Calculated properties

the aqueous cleavage of the Si-O bond of Si(OH)3-OSi(OH)3 (a cluster model of SiO2) by water, 3 further explicit waters, in pure water, associative path
functional: LC-ωPBE-D3(BJ)/SMD//B3LYP-D4
remark: this method missed its lab check
ΔG‡(25 °C, largest rise from reactants or any earlier minimum): 78.9 kJ/mol
log10 of the reaction rate per bond in 1/s from the Eyring equation for pure water at 25 °C: -1.0

methyl-functionalized amorphous SiO2 (model of SiOCH) with 2.8 Si-CH3/nm² and 1.4 OH/nm², reaction HCOOH → CH2O2(CH3)* (in which the surface's Si-C bond parts, with what it took from the surface in brackets), A = 1.45 nm² per cell
functional: r2SCAN+rVV10
remark: this method missed its lab check on barriers; one patch of a glass that a learned potential made; the slab may have a lower form
activation energy from the adsorbed state: 3.10 eV
transition-state energy relative to the separated reactants: 2.32 eV

4H-SiC (space group P63mc), interstitial H next to interstitial O, in its lowest form at each charge
functional: DFT-HSE06
remark: it may have changed its form; not checked against measurements
thermodynamic transition level ε(+1/-1) relative to the valence band maximum under -2% biaxial strain in the (001) plane: 2.376 eV

cleavage of the Si–Si bond in the Si cluster model SiH2(OH)-SiH2SiH3 by aqueous F⁻, 3 additional explicit H₂O, etchant at 1 mol L⁻¹, associative reaction path
functional: ωB97M-V/SMD//B3LYP-D4
remark: this method missed its lab check; the change with temperature is unreliable
ΔG‡(80 °C, largest rise from reactants or any earlier minimum): 56.3 kJ/mol
decadic logarithm of the Eyring–Polanyi rate per bond in s⁻¹ at 80 °C with etchant at 1 mol dm⁻³: 4.5

monoclinic HfO2 (space group P21/c), Al on Hf's site next to interstitial H, charge -2, C1 symmetry, local vibrational mode: the 3rd highest of 3
functional: RPBE at r2SCAN's lattice
harmonic vibrational frequency: 985 cm^-1

isolated neutral Mg–Tc atom pair, most stable electronic state found, E = 0 for the dissociated atoms
functional: scalar-relativistic Hartree-Fock
remark: not checked against measurements
energy relative to the separated atoms at R = 0.5 Å: 1021.3 eV
energy relative to the separated atoms at R = 0.6 Å: 567.9 eV
energy relative to the separated atoms at R = 0.7 Å: 343.6 eV
energy relative to the separated atoms at R = 0.8 Å: 221.7 eV
energy relative to the separated atoms at R = 0.9 Å: 147.9 eV
energy relative to the separated atoms at R = 1 Å: 99.40 eV

the aqueous cleavage of the Si-O bond of SiF2-O in the ring SiF2O(SiH2O)3 (a cluster model of SiO2) by F⁻, 3 further explicit waters, etchant at 1 mol/L, associative path
functional: ωB97M-V/C-PCM//B3LYP-D4
remark: this method missed its lab check
ΔG_TS4 relative to the sum of the isolated reactants (Si-O scission, T = 25 °C): 13.7 kJ/mol
Gibbs free energy change from the separated reactants to the product complex at 25 °C: -12.5 kJ/mol

oxygen vacancy near the a-Y2O3/a-SiO2 interface, 0.7 Å into the amorphous Y2O3 from interface 1, total charge +1, reaction: H in the O vacancy → the vacancy + H on a nearby anion
functional: HSE06 + transition-state theory with a kT/h prefactor
remark: one path at one site in one model; not checked against measurements
log10(k_forward [s⁻¹]), ZPE included, at 125 °C: -20.8
log10(k_forward [s⁻¹]), ZPE included, at 400 °C: -6.8

Be-doped anatase TiO2 (1 Be substituting for Ti and 1 interstitial Be per 8 formula units), most stable configuration found, fully relaxed cell, P1 symmetry, ideal anatase axes with a ≤ b
functional: DFT (LDA)
remark: the same calculation in r2SCAN+rVV10 missed its lab check; the cell is polar, so this may be a frozen ferroelectric's response
soft TO mode frequency for E ∥ a: 224 cm^-1
soft-mode frequency along the b axis: 233 cm^-1
soft-mode frequency along the c axis: 372 cm^-1
fraction of the a-axis ionic permittivity due to the soft mode: 0.13
fractional soft-mode contribution to ε_ion along b: 0.14
fraction of the c-axis ionic permittivity due to the soft mode: 0.18

the first transition state in the aqueous cleavage of the Ga-As bond of Ga(OH)2(H2O)-AsH2 (a cluster model of GaAs) by HF2⁻, 3 further explicit waters, etchant at 1 mol/L, a path on which the metal first binds the new group; at this point: Ga-F forms
functional: ωB97M-V/SMD//B3LYP-D4
Ga–As(leaving group) Wiberg bond index: 0.96
intrinsic atomic orbital partial charge on the central gallium atom: 1.05 e
net atomic charge of the leaving As from IAO population analysis: -0.12 e
bond order (Wiberg) of the nascent Ga–F bond: 0.13

diamond cubic Si (space group Fd-3m), interstitial Sn (Sn_i), most stable configuration on the diffusion path
functional: DFT-r2SCAN
remark: this method missed its lab check
min eig(Pij), elastic dipole tensor, q = +2, EF − E_VBM = 0 (positive for expansion): 12.6 eV
middle principal elastic dipole moment at charge +2, Fermi level at VBM (sign convention: positive expands the crystal): 14.8 eV
largest principal value of the elastic dipole tensor in charge state +2 with the Fermi level at the VBM (positive for lattice expansion): 15.2 eV

amorphous InGaZnO4, O atom (bonded to 3 In at 2.05 to 2.09 Å), defect-free, quenched sample 2
functional: r2SCAN with semicore states
remark: such values missed their lab check; a learned potential made the glass
oxygen-17 quadrupolar coupling C_Q: 4.95 MHz

Ru (space group P6_3/mmc), substitutional Al solute on the Ru site at the (0001) growth fault (I1)
functional: DFT-r2SCAN
remark: not checked against measurements; the reference site may not be converged
ΔE_seg (site adjacent to the fault plane, nearest position, negative = segregation favored): -0.253 eV

Ru2Al3 (space group I4/mmm), one N atom captured by the Ru monovacancy, N in 5-fold Al coordination
functional: DFT-r2SCAN
N LVM energy (lowest of 3 modes, fixed host): 67 meV
second-lowest of the three local vibrational mode energies of N (host atoms fixed): 67 meV
highest N vibrational frequency ħω in the rigid-lattice approximation: 72 meV

PH3* on Al/Ni-terminated NiAl(110)
functional: detailed balance with unit sticking on optB88-vdW//rev-vdW-DF2
remark: the same calculation in rev-vdW-DF2 missed its lab check on binding energies
log10 k_des(200 °C) in s⁻¹: 7.0
log10 k_des(300 °C) in s⁻¹: 8.5
log10 k_des(400 °C) in s⁻¹: 9.4

amorphous Si3N4 with surface densities of 4.3 NH2 and 4.3 NH per nm², reaction NH2* + OctPO3H2 → C8H18O3P* + NH3 (OctPO3H2 = octylphosphonic acid), A = 2.33 nm² per cell
functional: r2SCAN+rVV10
remark: not checked against measurements; its edge-sharing tetrahedra may be unusually reactive; one patch of a glass that a learned potential made; the slab has a lower form
reaction energy between isolated reactants and isolated products, surface annealed: -1.50 eV

alpha-MoSi2 (space group I4/mmm)
functional: RPBE
remark: not checked against measurements
areal ballistic conductance for transport normal to the (001) plane: 0.132 ×10¹⁵ S/m²
areal ballistic conductance for transport normal to the (100) plane: 0.113 ×10¹⁵ S/m²
areal ballistic conductance for transport normal to the (110) plane: 0.118 ×10¹⁵ S/m²
areal ballistic conductance for transport normal to the (101) plane: 0.134 ×10¹⁵ S/m²
areal ballistic conductance for transport normal to the (111) plane: 0.128 ×10¹⁵ S/m²
orientation-averaged ballistic conductance per unit area: 0.136 ×10¹⁵ S/m²

dissociative attachment of a free electron to GeHI2 (gas phase, products GeI2⁻ and H)
functional: PBE0-D3(BJ)//ωB97X-D3(BJ)
remark: not checked against measurements
thermochemical threshold at 0 K: -0.42 eV

non-crystalline In–Ga–Zn oxide with [In]:[Ga]:[Zn] = 4:2:3, In atom (neighbours O at 2.13, 2.14, 2.18, 2.20, 2.20 and 2.26 Å; nearest metal Ga at 3.04 Å; 3.17 Å from the defect) at interstitial H (charge +1; as a hydroxyl; nearest metals Ga at 2.4 Å, In at 2.7 Å, Ga at 2.8 Å, In at 2.8 Å and In at 2.8 Å)
functional: LAK ΔSCF on r2SCAN geometries
remark: not checked against measurements; a learned potential made the glass; without the cell's charged background, about 0.2 eV higher per unit of positive charge
In 3d core-level binding energy shift relative to the In average in the defect-free film: -0.43 eV

Ca/Si co-substituted GaN in the layered hexagonal phase, kept flat, with cation-site fractions of 4.17% and 4.17%, respectively, stress-free, Ga44Ca2Si2N48 SQS supercell, one configuration
functional: r2SCAN+rVV10
volume/cation: 22.29 Å³
axial ratio c/a: 1.402

bare Mo(110), bis(ethylbenzene)molybdenum adsorbed on a full inhibitor layer of butanal (bound by butanal → C4H7O* + ½ H2; 5.9 per nm²), less one molecule per cell,, 1.54 nm² cell
functional: optB88-vdW//r2SCAN+rVV10
remark: not checked against measurements
adsorption energy for molecular (undissociated) adsorption, negative if favorable: -0.88 eV

B-doped InGaZnO4 (R3m, 25% of In sites substituted, 3.1×10²¹ cm⁻³), host crystal with unmixed Ga and Zn layers at its undoped r2SCAN lattice constants, regularly spaced neutral dopants on sites with mirror symmetry only, without spin-orbit effects
functional: LAK on r2SCAN geometries
remark: the same calculation in HSE06 missed its lab check; the host is distorted throughout the cell
calculated doping-induced band gap change between the host-like band edges: 0.131 eV

ZnO (P63mc) at a doping level of 1.2×10²¹ cm⁻³ (2.78% substitution of O by Br), regularly spaced neutral dopants, constrained to the pristine r2SCAN cell, no SO coupling
functional: LAK on r2SCAN geometries
remark: not checked against measurements
Fermi level position above the CBM (pristine host, same electron density, compensating jellium): 1.185 eV

gas-phase ligand-exchange reaction AlCl3 + AlI3 → AlCl2I + AlClI2
functional: ωB97M-V//ωB97X-D3(BJ)
remark: not checked against measurements; no saddle was found, and the real rate may be far lower
upper bound on log₁₀(k∞/k_coll) at 100 °C: -0.1
upper bound on log₁₀(k∞/k_coll) at 200 °C: -0.1